Simulation summary

ωB97M-V//ωB97X-D3(BJ) run on electron-impact fragmentation of PH2(OH) gas into the cation PH(OH)⁺ and the atomic anion H⁻ (remark: not checked against measurements) finished: thermochemical threshold energy at 0 K = 10.69 eV
transition-state theory on rev-vdW-DF2//r2SCAN+rVV10 run on Ru(0001) (clean surface), reaction [C4H7O]* + Ru(EtCp)(dmpd) → dmpd* + [C4H7O]Ru(EtCp)* (Ru(EtCp)(dmpd) = (2,4-dimethylpentadienyl)(ethylcyclopentadienyl)ruthenium) at a full inhibitor layer of butanal (bound by butanal → C4H7O* + ½ H2; 3.8 per nm²), 10 Pa gas pressure, 1.57 nm² cell (remark: not checked against measurements; from a constrained structure, not a true saddle; the final products' energy is unknown; with estimated vibrations) finished: log10 of the net rate per site in s⁻¹, ignoring competing reactions (150 °C) = -57.1, log10 of the net rate per site in s⁻¹, ignoring competing reactions (250 °C) = -46.4, log10 of the net rate per site in s⁻¹, ignoring competing reactions (350 °C) = -39.1
PBEsol on rescaled r2SCAN geometries run on hexagonal molybdenum monocarbide (MoC) [P-6m2, No. 187], H bound to the Mo vacancy, nearest neighbors of H: 1 C (remark: not checked against measurements) finished: binding energy of interstitial H to the vacancy (positive if they attract, without zero-point energy) = 0.97 eV, binding energy of interstitial H to the vacancy (positive if they attract, with zero-point energy from r2SCAN) = 0.99 eV
HSE06 on r2SCAN geometries run on low-density a-InGaZnO4 (ρ = 5.24 g/cm³), O atom (bonded to 2 In and 2 Zn at 1.97 to 2.29 Å), quenched structure 5, no defects (remark: such values missed their lab check; a learned potential made the glass) finished: quadrupole coupling C_Q of ¹⁷O = -1.97 MHz
r2SCAN + defect scattering theory run on hexagonal YAl3 [P63/mmc, No. 194], Y monovacancy (V_Y) (remark: not checked against measurements) finished: residual resistivity in the dilute limit (averaged over directions) = 31.5 μΩ cm per at.%, residual resistivity in the dilute limit (along a) = 40.0 μΩ cm per at.%, residual resistivity in the dilute limit (along c) = 14.4 μΩ cm per at.%
r2SCAN+rVV10 run on OH/α-cristobalite SiO2(101) with 4.9 Si–CH3 nm⁻², associative (non-dissociative) adsorption at 0.61 nm⁻² (remark: at best metastable, as a reacted form is lower in r2SCAN+rVV10) finished: shortest hydrogen bond (O-H···O, from the adsorbate's H to the acceptor) = 2.16 Å, largest change in O-H bond length on adsorption = 0.005 Å
r2SCAN + Landauer transport run on fcc Ir(111)/rocksalt TaN(001)/fcc Ir(111) heterostructure with a TaN thickness of 4 atomic planes, lowest layer named first, shared in-plane supercell holding 15:10:15 surface cells, peak strain 1.5%, angle between close-packed rows across the lower interface 4°, across the upper 4°, metal on the two sides in twinned orientations (remark: this method missed its lab check on sharp joins of pure metals; an idealized interface) finished: specific resistance = 6.84 fΩ m², mean electron reflection probability = 92.8 %, Landauer conductance per area = 0.1357 ×10¹⁵ S/m²
RPBE run on CsCl-type ruthenium monosilicide (remark: not checked against measurements) finished: electron-phonon coupling constant λ = 0.157, transport electron-phonon coupling constant λ_tr = 0.157, logarithmic average phonon energy ω_log = 18.3 meV
r2SCAN ΔSCF on r2SCAN+rVV10 geometries run on hydroxylated α-Al2O3(0001) slab carrying 15.3 bridging OH groups per square nanometer of surface, C atom (in C10H24MoN3; bonded to 3 H and N; one of 2 alike) of the adsorbed product of the step O-H* + Mo(NtBu)2(NMe2)2 → O-Mo(NtBu)2(NMe2)* + HNMe2, adsorbate coverage of 0.73 per nm² (remark: its lab check passed, but had no case like this; the product may have lower forms) finished: core-level C 1s binding energy (from the vacuum level of the adsorbate-free surface, calibrated to one measured line) = 290.30 eV
HSE06 hybrid DFT run on near-interface N vacancy in Si4O5N2/Si(001), 3.0 Å from interface 2 in a-Si4O5N2, coordinated by 3 Si (remark: one site in one model; the defect moves or rebonds away from this site) finished: net spin moment (charge state -1) = 0.00 μB, shortest distance across the vacancy, Si-Si (charge state -1) = 2.96 Å
DD-PBE0 run on N-for-O substitution in amorphous In-Zn oxide with 1 In to every 3 Zn, O site with nearest neighbors before doping at 1.98, 2.03, 2.04 Å (Zn) and 2.06 Å (In), E_C − E_F = 0, energies referred to ½N2 and ½O2 (remark: a learned potential made the glass; not checked against measurements, and a related check on crystals missed; a single hole may be bound too weakly; one site in one model) finished: formation energy (charge 0) = 4.85 eV
rev-vdW-DF2 run on W in place of one Al atom 2.1 Å below the Al/Co-terminated CoAl(110) surface finished: height of W above the clean surface's top atoms = -2.02 Å, displacement of W from the lattice site = 0.10 Å, distance from W to the nearest Co = 2.36 Å, distance from W to the nearest Al = 2.87 Å, Bader charge of W = 0.37 e, largest displacement of a host atom = 0.08 Å
harmonic transition-state theory on rev-vdW-DF2 run on formation of CH* and adsorbed atomic carbon from CHC* on silicon-terminated PtSi(011) in the b < a < c cell setting (remark: this method missed its lab check on barriers; the surface itself rearranges; only an estimate, as no saddle converged) finished: log10 of the forward rate constant in s⁻¹ (200 °C) = -16.4, log10 of the forward rate constant in s⁻¹ (300 °C) = -11.6, log10 of the forward rate constant in s⁻¹ (400 °C) = -8.2, log10 of the backward rate constant in s⁻¹ (300 °C, per site at unit coverages) = 6.4
HSE06 ΔSCF on r2SCAN geometries run on amorphous 1:1:2 indium-gallium-zinc oxide, O atom (neighbours Ga at 1.84 Å (which has 5 O), Zn at 1.98 Å (4 O), In at 2.11 Å (5 O), In at 2.35 Å (6 O)), quenched structure 3, no defects (remark: not checked against measurements; a learned potential made the glass) finished: core-level O 1s binding-energy shift (relative to its element's mean in the defect-free film) = -0.06 eV
harmonic transition-state theory on r2SCAN+rVV10//rev-vdW-DF2 run on loss of one I atom from adsorbed AlHI2 to the Mo(110) surface, leaving AlHI* and I* (remark: the same calculation in rev-vdW-DF2 missed its lab check on barriers; a bond is so stretched that an adsorbate may be little more than its pieces) finished: log10 of the forward rate constant in s⁻¹ (200 °C) = 10.0, log10 of the forward rate constant in s⁻¹ (300 °C) = 10.4, log10 of the forward rate constant in s⁻¹ (400 °C) = 10.7
r2SCAN meta-GGA run on H interstitial in amorphous In-Ga-O (In:Ga = 1:1), -1 charge state, OH with O bonded to In×3 (2.18/2.24/2.61 Å), d(H···O) = 1.88 Å to the next O (remark: a learned potential made the glass; this method's wavenumbers just missed their lab check) finished: harmonic O-H stretch wavenumber = 3553 cm-1, O-H bond length = 0.975 Å, Bader charge of H = 0.57 e
r2SCAN+rVV10 run on N2O/m-HfO2(-111), hydroxylated (terminal OH: 2.3 nm⁻², bridging OH: 2.3 nm⁻², H2O: 2.3 nm⁻²), associative (non-dissociative) adsorption at 0.76 nm⁻² finished: shortest bond from adsorbate O to surface Hf = 2.59 Å, largest change in N-O bond length on adsorption = 0.014 Å, largest change in N-N bond length on adsorption = -0.008 Å
RPBE//rev-vdW-DF2 run on CH3CC* + O* → CH2CC* + OH* step on the (111) surface of Ni finished: activation barrier from the separately adsorbed reactants = 1.30 eV
rev-vdW-DF2 run on CH3C(C)CH2/RuAl(100) (Al-terminated) (remark: this method missed its lab check) finished: formation energy (against CH4(g) and H2(g)) = 4.03 eV
harmonic transition-state theory on r2SCAN+rVV10//rev-vdW-DF2 run on process *cyclo-C5H5 → *CHCHCHCHCH on the W(110) facet (remark: the same calculation in rev-vdW-DF2 missed its lab check on barriers) finished: log10 of the forward rate constant in s⁻¹ (200 °C) = 8.3, log10 of the forward rate constant in s⁻¹ (300 °C) = 9.1, log10 of the forward rate constant in s⁻¹ (400 °C) = 9.7, log10 of the backward rate constant in s⁻¹ (300 °C) = 0.7
ωB97M-V/SMD//B3LYP-D4 with no outer waters run on [V(NH3)(H2O)5]3+ in water, octahedral, S = 1 finished: Wiberg bond order from V to ammonia = 0.43, lowest Wiberg bond order from V to water = 0.33, highest Wiberg bond order from V to water = 0.41
HSE06 hybrid DFT run on zinc-blende GaAs [F-43m], Pd on Ga's site (remark: a charge may not be stable; a lower state may be missing) finished: emission width at 300 K (electron capture at charge 0) = 0.24 eV
CCSD(T)//ωB97X-D3(BJ) run on gas-phase ion-pair formation e⁻ + Et2S → CH3CH2SCH2CH2⁺ (rearranged) + H⁻ + e⁻, parent molecule: diethyl sulfide (remark: not checked against measurements) finished: thermochemical threshold energy at 0 K = 9.67 eV
PBEsol + non-self-consistent spin-orbit coupling on rescaled r2SCAN geometries run on cubic AlIr [Pm-3m, No. 221], freestanding 2.96 nm (110) film, 14 atomic layers thick, [1-10] transport direction, T = 300 K (remark: not checked against measurements) finished: ballistic conductance per width = 9.51 G₀/nm, ballistic conductance per cross-sectional area = 0.249 ×10¹⁵ S/m², ratio to the bulk's ballistic conductance per area = 0.812, ratio to the bulk's conductivity (at the same constant relaxation time) = 0.637